Task: estimate the rev-vdW-DF2//r2SCAN+rVV10 result for pyridine adsorbed on β-Si3N4(0001) with 6.0 Si-H and 6.0 NH per nm² (undissociated, 0.67 molecules/nm²) (remark: not checked against measurements).
Answer: binding energy to the surface (negative if bound) -0.46 eV

Q: What does r2SCAN+rVV10 on rescaled r2SCAN geometries give for P trapped at a vacancy of Mo in MoN in Pnma (P next to 3 N, including the vacancy's formation, P taken from PH3 with release of H2, removed Mo referred to the pure element) (remark: not checked against measurements; the defect's cell may have distorted, which slightly raises its energy)?
A: The solution energy without ZPE correction is 3.55 eV and the energy of dissolution (r2SCAN ZPVE included) is 3.37 eV.